Relaxed structures from a DFT study of these cases:
- H2 adsorbed on a full inhibitor layer of octylphosphonic acid (bound by OctPO3H2 + OH* → PC8H18O3* + H2O; 4.1 per nm²) on amorphous SiO2 with 4.1 OH per nm²
- the reaction C8H18O3P* + H2 → OctPO3H2 + H* at a full inhibitor layer of octylphosphonic acid (bound by OctPO3H2 + OH* → PC8H18O3* + H2O; 4.1 per nm²) on amorphous SiO2 with 4.1 OH per nm²

They can include metastable forms and reference structures, such as a clean host or a free molecule. Learned potentials proposed many of the starting structures, and made any amorphous part.

A slab (C48H114O72P6Si29), relaxed in r2SCAN+rVV10 with the first 34 atoms held:
269
Lattice="12.0481 0 0 -0.1842 12.0409 0 0 0 37.5" pbc="T T F"
H 6.495 8.504 6
H 1.397 2.37 6.221
H 5.891 4.253 6.189
H 11.44 11.547 6.236
O 0.269 11.591 6.618
O 0.771 2.226 6.933
O 8.161 3.645 7.092
H 10.633 4.226 7.212
Si 6.606 3.958 7.436
Si 6.571 8.685 7.449
Si 0.771 0.764 7.654
O 7.192 10.182 7.743
H 2.94 4.14 7.884
Si 9.444 3.98 8.027
O 5.941 2.668 8.148
O 7.549 7.546 8.092
O 5.076 8.57 8.086
O 2.237 0.405 8.21
O 6.488 5.182 8.481
O 9.145 0.083 8.704
O 11.695 0.874 8.784
O 9.067 5.368 8.81
O 3.884 10.753 8.875
O 9.703 2.679 8.951
Si 7.654 6.183 8.968
Si 7.948 10.878 9.001
Si 3.326 0.06 9.347
Si 10.2 1.178 9.301
Si 4.285 9.267 9.312
O 8.806 9.659 9.647
O 2.968 8.441 9.835
O 6.863 11.426 10.101
O 5.329 9.28 10.562
O 2.308 11.819 10.685
Si 2.989 4.295 9.331
O 2.928 5.886 9.491
O 4.47 1.173 9.666
Si 5.36 2.531 9.686
O 4.373 3.766 9.975
O 1.788 3.554 10.133
O 7.347 6.426 10.547
Si 2.823 7.031 10.596
O 10.285 1.07 10.905
O 6.472 2.652 10.901
Si 9.218 9.472 11.204
O 1.391 6.86 11.34
O 10.722 9.976 11.425
O 11.704 3.235 11.523
O 4.137 7.016 11.562
O 9.005 3.169 11.742
Si 1.272 3.313 11.653
O 8.999 7.978 11.739
Si 7.113 11.462 11.69
Si 10.413 2.354 11.895
Si 4.951 8.392 11.904
Si 7.665 7.079 11.995
Si 1.992 0.309 12.123
Si 7.58 2.462 12.088
O 8.258 10.42 12.081
O 7.825 0.865 12.152
O 1.958 1.938 12.22
O 0.293 11.859 12.296
O 6.395 7.993 12.505
O 1.621 4.6 12.593
O 5.824 11.078 12.59
Si 11.455 10.592 12.72
Si 1.11 6.137 12.776
O 3.897 9.206 12.84
O 7.953 6.064 13.205
O 0.333 9.379 13.234
O 11.618 6.175 13.327
O 2.698 11.602 13.262
O 10.64 1.83 13.396
O 7.339 2.822 13.686
O 1.869 7.16 13.806
O 10.395 11.196 13.81
Si 3.288 10.242 13.928
Si 5.878 11.175 14.212
Si 10.371 0.643 14.438
Si 1.093 8.496 14.359
O 6.265 0.671 14.514
O 4.059 4.847 14.488
O 7.132 10.238 14.708
H 3.133 4.664 14.809
Si 7.939 6.361 14.842
Si 11.066 6.662 14.798
O 9.53 7.037 14.807
Si 7.452 1.688 14.861
O 6.302 5.719 14.913
O 2.239 9.49 14.916
O 4.524 10.654 14.878
O 8.861 0.885 14.986
O -0.071 7.926 15.329
O 7.299 7.832 15.44
O 1.655 4.511 15.495
O 11.488 0.84 15.609
P 4.988 5.395 15.617
H 4.437 7.716 15.647
H 9.781 9.473 15.668
O 11.358 5.477 15.9
P 7.455 9.281 15.893
O 8.427 5.27 16.018
H 3.151 6.701 16.267
C 4.232 6.873 16.313
O 7.047 2.151 16.383
P 0.56 4.689 16.471
C 9.065 9.678 16.462
H 9.065 10.76 16.624
O 5.153 4.38 16.737
H 4.682 2.882 16.838
H 2.134 0.117 17.033
P 11.843 0.158 17.003
O 4.636 1.889 17.024
H 10.926 3.392 16.982
O 11.953 3.367 16.96
O 6.41 9.493 17.002
O 11.626 10.73 16.987
O 9.46 3.298 17.135
O 5.964 11.905 17.141
H 6.183 10.491 17.157
P 6.059 1.335 17.343
H 1.578 1.777 17.264
P 8.672 4.557 17.37
C 1.399 0.743 17.549
H 6.442 4.377 17.474
H 3.795 9.146 17.585
H 10.3 1.585 17.686
H 1.503 6.506 17.715
C 4.676 7.181 17.744
H 10.486 8.743 17.73
H 5.749 7.382 17.753
H 8.901 7.977 17.797
C 9.415 8.942 17.763
O 10.73 0.759 17.974
C 1.108 5.517 17.965
O 7.288 4.387 18.059
H 3.076 4.624 18.129
H 10.345 6.114 18.149
C 3.922 8.369 18.347
H 4.529 6.293 18.364
C 9.514 5.568 18.597
H 0.237 5.673 18.606
H 2.908 8.047 18.616
C 2.147 4.662 18.705
H 1.783 3.63 18.774
H 8.196 0.399 18.897
H 9.51 10.759 18.861
C 6.477 1.693 19.036
H 8.578 2.103 18.97
H 8.794 6.302 18.964
C 9.072 9.767 18.999
C 1.497 0.537 19.07
H 7.986 9.903 19.062
H 3.343 11.872 19.108
H 5.431 9.622 19.233
H 6.233 2.722 19.298
H 0.884 11.603 19.331
C 7.92 1.338 19.383
H 3.374 1.556 19.354
H 10.742 3.977 19.392
C 2.919 0.593 19.612
H 5.787 1.039 19.577
H 0.875 1.286 19.575
C 4.606 8.988 19.571
H 11.429 8.221 19.698
C 9.976 4.671 19.754
H 11.56 9.95 19.879
H 9.137 4.05 20.087
C 2.409 5.18 20.113
H 2.671 6.243 20.07
H 5.852 7.303 20.076
H 3.897 9.655 20.077
C 11.117 9.057 20.338
C 9.597 9.195 20.313
H 4.48 4.658 20.417
H 9.128 8.226 20.53
H 10.014 0.137 20.644
H 11.337 6.099 20.633
C 5.166 7.994 20.581
H 3.356 3.34 20.706
H 1.476 5.12 20.689
C 8.159 1.205 20.881
H 10.207 1.856 20.854
C 3.501 4.418 20.854
C 10.514 5.445 20.949
H 4.36 7.373 20.993
C 2.97 0.375 21.122
H 1.638 9.345 21.065
H 9.289 9.864 21.127
C 9.631 0.994 21.21
H 1.322 7.631 21.185
H 4.776 11.597 21.163
H 7.567 0.369 21.273
H 9.735 6.11 21.341
H 6.65 9.375 21.298
H 7.792 2.104 21.398
H 2.267 11.48 21.371
H 4.889 1.279 21.474
H 2.401 1.169 21.627
H 11.735 3.817 21.64
C 4.384 0.33 21.687
C 1.153 8.587 21.693
C 5.917 8.672 21.719
C 11.702 8.864 21.73
H 7.324 7.082 22.018
C 10.997 4.517 22.055
H 11.19 8.04 22.244
H 5.223 9.279 22.314
H 11.507 9.76 22.333
H 10.159 3.897 22.399
C 3.509 4.709 22.35
H 11.67 11.969 22.405
H 3.577 5.791 22.514
C 6.636 7.683 22.626
C 9.899 0.783 22.693
H 11.863 1.649 22.713
H 4.632 2.938 22.77
H 2.541 4.401 22.77
H 5.595 4.403 22.807
H 0.443 5.811 22.894
C 11.384 0.709 23.016
H 5.905 6.979 23.038
H 2.879 8.355 23
H 9.217 11.904 23.028
C 4.623 3.983 23.097
C 1.807 8.563 23.067
C 4.443 0.066 23.185
C 11.614 5.247 23.238
H 6.277 11.363 23.211
H 9.443 1.598 23.271
H 8.154 9.045 23.36
H 3.783 11.142 23.404
H 6.329 1.038 23.533
H 10.906 5.993 23.621
H 1.687 9.525 23.573
C 5.86 0.069 23.743
H 3.848 0.821 23.713
H 1.357 7.8 23.707
C 7.403 8.355 23.756
H 0.633 3.529 23.974
H 1.444 11.708 24.206
C -0.026 4.314 24.369
H 7.92 7.627 24.385
H 6.731 8.932 24.397
C 11.677 0.45 24.488
H 1.577 1.394 24.528
C 4.475 4.016 24.617
H 11.133 3.794 24.748
C 1.119 0.436 24.79
H 3.919 6.115 24.804
H 11.044 11.534 24.782
H 3.491 3.607 24.879
H 11.182 1.217 25.094
H 5.213 3.341 25.064
H 1.6 5.483 25.138
H 5.635 5.796 25.05
C 4.631 5.403 25.228
C 5.719 11.831 25.239
C 0.679 5.024 25.517
H 5.271 10.86 25.467
H 6.741 11.825 25.62
H 1.323 0.247 25.846
H 5.342 0.546 25.794
H 0.052 5.85 25.872
H 1.631 3.258 26.343
H 4.469 5.381 26.307
C 1.007 4.091 26.675
H 0.096 3.665 27.102
H 1.539 4.61 27.473

A slab (C40H97O69P5Si29), relaxed in r2SCAN+rVV10 with the first 34 atoms held:
240
Lattice="12.0481 0 0 -0.1842 12.0409 0 0 0 37.5" pbc="T T F"
H 6.495 8.504 6
H 1.397 2.37 6.221
H 5.891 4.253 6.189
H 11.44 11.547 6.236
O 0.269 11.591 6.618
O 0.771 2.226 6.933
O 8.161 3.645 7.092
H 10.633 4.226 7.212
Si 6.606 3.958 7.436
Si 6.571 8.685 7.449
Si 0.771 0.764 7.654
O 7.192 10.182 7.743
H 2.94 4.14 7.884
Si 9.444 3.98 8.027
O 5.941 2.668 8.148
O 7.549 7.546 8.092
O 5.076 8.57 8.086
O 2.237 0.405 8.21
O 6.488 5.182 8.481
O 9.145 0.083 8.704
O 11.695 0.874 8.784
O 9.067 5.368 8.81
O 3.884 10.753 8.875
O 9.703 2.679 8.951
Si 7.654 6.183 8.968
Si 7.948 10.878 9.001
Si 3.326 0.06 9.347
Si 10.2 1.178 9.301
Si 4.285 9.267 9.312
O 8.806 9.659 9.647
O 2.968 8.441 9.835
O 6.863 11.426 10.101
O 5.329 9.28 10.562
O 2.308 11.819 10.685
Si 3.006 4.3 9.332
O 2.942 5.889 9.497
O 4.467 1.174 9.666
Si 5.362 2.527 9.678
O 4.391 3.771 9.976
O 1.818 3.549 10.143
O 7.33 6.431 10.541
Si 2.819 7.032 10.604
O 10.305 1.07 10.905
O 6.499 2.636 10.864
Si 9.21 9.454 11.204
O 1.385 6.841 11.339
O 10.716 9.951 11.433
O 11.716 3.251 11.485
O 4.127 7.027 11.578
O 9.033 3.173 11.743
Si 1.282 3.311 11.654
O 8.992 7.959 11.732
Si 7.124 11.47 11.693
Si 10.442 2.363 11.879
Si 4.951 8.399 11.907
Si 7.602 2.455 12.045
Si 7.644 7.08 11.994
Si 1.997 0.293 12.129
O 7.883 0.865 12.123
O 8.243 10.401 12.082
O 1.936 1.923 12.232
O 0.31 11.808 12.299
O 6.399 8.029 12.499
O 1.609 4.587 12.614
O 5.842 11.19 12.644
Si 11.464 10.549 12.724
Si 1.086 6.126 12.781
O 3.926 9.236 12.844
O 7.862 6.064 13.206
O 11.587 6.154 13.316
O 0.297 9.327 13.278
O 2.702 11.602 13.281
O 10.73 1.842 13.38
O 7.298 2.803 13.619
O 1.854 7.137 13.806
O 10.411 11.189 13.802
Si 3.304 10.241 13.946
Si 5.909 11.217 14.269
Si 10.402 0.639 14.389
Si 1.08 8.457 14.401
O 4.01 4.682 14.579
O 7.17 10.252 14.707
O 6.313 0.673 14.75
Si 7.509 1.745 14.839
Si 10.98 6.635 14.775
O 9.461 7.074 14.77
O 8.902 0.901 14.902
H 3.097 4.501 14.893
O 6.155 5.795 14.92
Si 7.839 6.355 14.854
O 2.256 9.455 14.903
O 4.537 10.681 14.899
O -0.072 7.818 15.355
H 4.103 7.623 15.463
O 7.238 7.873 15.546
O 11.489 0.859 15.626
O 1.441 4.442 15.604
H 9.814 9.486 15.557
P 4.894 5.385 15.683
H 8.268 5.326 15.816
O 11.125 5.381 15.844
P 7.506 9.326 15.921
H 11.63 2.56 16.244
H 2.939 6.568 16.248
C 3.999 6.848 16.227
O 7.387 2.451 16.294
C 9.166 9.634 16.419
O -0.045 10.535 16.377
P 0.275 4.603 16.498
H 2.341 0.245 16.738
H 9.194 10.697 16.681
P -0.165 11.935 16.787
O 11.651 3.235 16.95
O 5.114 4.515 16.889
H 5.067 3.163 17.115
O 6.536 9.739 17.063
H 1.532 1.716 17.265
H 3.424 9.221 17.316
H 6.575 10.723 17.307
C 1.541 0.63 17.379
O 5.158 2.127 17.382
H 9.458 7.728 17.415
P 6.644 1.748 17.539
H 5.5 7.648 17.538
O 6.903 0.28 17.623
C 4.453 7.343 17.594
C 9.645 8.79 17.609
H 10.728 8.919 17.623
O 10.981 0.062 17.945
H 0.847 6.434 17.87
H 10.737 0.977 18.148
C 0.63 5.379 18.07
C 3.61 8.501 18.119
H 2.705 4.788 18.176
H 9.409 2.621 18.275
H 4.419 6.507 18.298
H 2.623 8.114 18.411
H 3.931 0.132 18.709
H 7.197 3.723 18.684
H 11.763 5.349 18.674
C 1.792 0.239 18.848
C 1.8 4.698 18.786
C 7.349 2.661 18.904
H 1.599 3.623 18.874
H 5.013 9.921 18.921
H 7.993 8.908 19.004
C 9.049 9.191 18.957
H 1.487 11.197 18.971
H 3.33 1.722 19.066
H 9.08 10.283 19.051
C 8.817 2.332 19.154
C 3.18 0.663 19.304
H 8.906 1.246 19.279
C 4.257 9.227 19.3
H 1.031 0.709 19.481
H 11.839 8.774 19.456
H 6.756 2.42 19.79
H 5.681 7.699 19.822
H 3.506 9.844 19.801
H 11.49 2.863 20.046
H 9.789 7.475 20.039
H 2.182 6.35 20.122
C 9.789 8.569 20.138
C 2.055 5.261 20.18
H 9.365 4.107 20.252
H 4.176 4.897 20.27
C 4.926 8.317 20.32
C 11.222 9.062 20.316
H 11.225 10.16 20.332
C 9.361 3.02 20.397
H 5.575 0.239 20.49
H 4.195 7.616 20.745
C 3.458 0.442 20.786
H 10.758 1.436 20.767
C 10.749 2.535 20.788
H 3.194 3.542 20.788
C 3.277 4.636 20.844
H 1.17 5.089 20.808
H 5.048 1.867 20.873
H 1.863 8.667 20.948
H 6.236 9.876 21.012
C 4.894 0.812 21.133
H 9.233 8.788 21.057
H 3.089 11.437 21.058
H 8.675 2.825 21.23
H 2.765 1.04 21.391
C 5.603 9.087 21.443
H 11.855 7.437 21.581
C 11.867 8.535 21.591
H 7.232 7.728 21.732
H 1.27 10.111 21.742
C 1.25 9.015 21.788
H 1.248 2.721 22.015
H 4.844 9.604 22.043
H 7.394 0.438 22.243
C 11.165 2.989 22.181
H 11.235 4.084 22.215
C 3.453 5.044 22.302
C 6.447 8.194 22.339
H 3.523 6.135 22.369
H 0.372 1.28 22.495
H 5.586 4.808 22.519
H 11.26 8.836 22.455
C 5.28 0.604 22.59
H 6.848 2.068 22.59
C 0.423 2.367 22.647
H 4.666 3.331 22.714
H 5.824 7.374 22.708
C 6.717 1.019 22.881
H 10.369 2.716 22.886
H 2.551 4.762 22.862
H 4.96 11.592 22.865
C 4.669 4.399 22.961
C 1.856 8.543 23.102
H 4.603 1.172 23.239
H 1.812 7.454 23.182
H 2.904 8.841 23.196
H 7.681 9.776 23.159
C 7.07 8.939 23.509
H 2.865 2.243 23.97
H 1.313 8.957 23.955
C 0.746 2.642 24.108
H 7.708 8.292 24.114
H 6.297 9.35 24.165
C 7.102 0.845 24.344
H 0.855 3.722 24.264
H 1.905 0.841 24.428
H 8.133 1.15 24.531
C 4.713 4.548 24.482
C 2.006 1.921 24.561
H 4.126 6.643 24.597
H 11.945 2.33 24.726
H 5.869 6.377 24.657
H 6.818 11.843 24.653
H 5.52 3.922 24.876
H 3.785 4.144 24.899
H 6.454 1.443 24.988
C 4.904 5.977 24.975
H 2.234 2.11 25.612
H 4.873 6.023 26.066
